| formula | system | functional | remark | result |
|---|---|---|---|---|
| interface between a-Si0.6In0.4O1.8 and 4H-SiC | - | dielectric-dependent PBE0 | a learned potential made the glass | calculated insulator band gap 5.757 eV |
| KTaO3/Ca0.5Pb0.5SnO3 on KTaO3(001) | - | a dielectric-dependent hybrid with spin–orbit coupling | - | valence band offset (KTaO3 relative to Ca0.5Pb0.5SnO3) -0.776 eV; calculated band gap of KTaO3 3.775 eV; calculated band gap of Ca0.5Pb0.5SnO3 3.385 eV |
| orthorhombic K2SO4 (010)/cubic BaZrO3 (110) stack | - | r²SCAN+rVV10 | - | work per unit area to separate the interface into two free surfaces 1.03 J/m2; shortest nearest-neighbor distance across the interface 2.30 Å; potential step due to the interface dipole -0.69 eV |
| interface between a-Ba0.5Y0.5O1.07N0.12 and Si | - | r²SCAN | a learned potential made the glass; this method failed its lab check | insulator density 4.915 g/cc; high-frequency dielectric constant of the insulator 3.822 |
| cubic ZrO2 (111)/ML WS2 stack | - | r²SCAN+rVV10 | it rests on a soft mode; an idealized interface; this method failed its lab check | relaxed-ion inverse interface capacitance 9.5 m²/F; relaxed-ion equivalent oxide thickness change ΔEOT 3.3 Å |
| face-centered cubic Pt (111)/hexagonal AlN (11-20) stack | - | r²SCAN+rVV10 | - | shortest nearest-neighbor distance across the interface 2.13 Å; potential step due to the interface dipole 1.23 eV |
| hexagonal ZrB2 (11-20)/rosiaite-type PbSb2O6 (10-12) stack | - | r²SCAN+rVV10 | this method failed a lab check: work of separation | work per unit area to separate the interface into two free surfaces 3.27 J/m2 |
| cubic GeTe (100)/cubic AlSb (110) junction | - | r²SCAN+rVV10 with HSE06 band edges | - | valence band offset (GeTe relative to AlSb) 0.42 eV; conduction band offset (GeTe relative to AlSb) -0.85 eV |
| CuAu(101) on YF3(010) (β-YF3 structure) | - | r²SCAN+rVV10 with HSE06 band edges | - | E_c − E_F at the interface 4.41 eV |
| hexagonal YSi2 (10-10)/rock-salt NiO (100) stack | - | r²SCAN+rVV10 | - | shortest nearest-neighbor distance across the interface 1.84 Å; potential step due to the interface dipole 1.39 eV |
| Pd2Ge/3C-SiC (100) contact | - | r²SCAN | - | specific interface energy γ_i 1.26 J/m2 |
| Zr3Ir/GaN (0001) contact | - | r²SCAN with HSE06 band edges | this method failed its lab check | E_c − E_F at the interface 1.51 eV; E_F − E_v at the interface 1.64 eV |
| bilayer with MoSi2N4 on top of BiI3 | - | r²SCAN+rVV10 with HSE06 band edges | - | conduction band offset (MoSi2N4 relative to BiI3) 1.068 eV |
| Ta3Hf/a-Al2O3 stack | - | r²SCAN | a learned potential made the glass | Φ_m of the separated electrode 3.650 eV; unrelaxed interfacial separation energy per unit area 3.364 J/m2 |
| bilayer with In2Se3-tet on top of ZrNI | - | r²SCAN+rVV10 with HSE06 band edges | this method failed a lab check: barrier for holes | valence band offset (ZrNI relative to In2Se3-tet) 0.095 eV |
| K (110) on Na2O (110) (antifluorite structure) | - | r²SCAN+rVV10 with HSE06 band edges | - | E_c − E_F at the interface 0.47 eV |
| AgMg (110) on Sc-terminated ScB2 (0001) (aluminium diboride structure) | - | r²SCAN+rVV10 | - | reversible work per unit area to separate the interface into two free surfaces 2.34 J/m2; metal–substrate work of adhesion W_a (not exceeding 2σ_metal) 2.18 J/m2; contact angle 0 °; interfacial distance 2.62 Å |
| cubic In2O3 (110)/M-LiTa3O8 (110) junction | - | r²SCAN+rVV10 with HSE06 band edges | - | valence band offset (In2O3 relative to LiTa3O8) 0.05 eV; conduction band offset (In2O3 relative to LiTa3O8) -2.26 eV |
| Bi in place of Si at the interface of WSi2(110) on Si(111) | 1.95×10¹⁴ per cm² | r²SCAN | the contact is strongly strained; a lone dopant may differ; an idealized interface; this method failed its lab check | impurity energy at the interface relative to the Si interior -0.92 eV; impurity segregation energy (interface minus bulk WSi2) -4.50 eV; partitioning energy (bulk WSi2 minus bulk Si) 3.57 eV |
| BaZrO3/Sr0.5Pb0.5Zr0.25Hf0.75O3 heterojunction (substrate: Sr0.5Pb0.5Zr0.25Hf0.75O3(001)) | - | a dielectric-dependent hybrid with spin–orbit coupling | - | valence band offset (BaZrO3 relative to Sr0.5Pb0.5Zr0.25Hf0.75O3) -1.124 eV; calculated band gap of BaZrO3 5.287 eV; calculated band gap of Sr0.5Pb0.5Zr0.25Hf0.75O3 4.312 eV |
| orthorhombic GeSe (100)/orthorhombic As2SO6 (001) junction | - | r²SCAN+rVV10 with HSE06 band edges | - | valence band offset (GeSe relative to As2SO6) 3.00 eV; conduction band offset (GeSe relative to As2SO6) -1.39 eV |
| interface between a-La0.7Hf0.3O1.41N0.16 and 4H-SiC | - | dielectric-dependent PBE0 | a learned potential made the glass | calculated insulator band gap 4.604 eV |
| monoclinic NdCuS2 (001)/trigonal MgCl2 (0001) stack | - | r²SCAN+rVV10 | - | work per unit area to separate the interface into two free surfaces 0.16 J/m2; shortest nearest-neighbor distance across the interface 3.30 Å; potential step due to the interface dipole 0.26 eV |
| ErH2 on InGaAs2(001) | - | r²SCAN with HSE06 band edges | this method failed its lab check; 4f levels left out | E_c − E_F at the interface -0.38 eV; E_F − E_v at the interface 0.90 eV |